Calculated properties

Compound & Space group & Theory & Lowest zone-center optical phonon frequency (negative if imaginary) [cm⁻¹] \\
\hline
monoclinic TiRuNi$_2$Si$_8$ & P2/m & PET-OMat-S (machine-learned potential) & -79.17 \\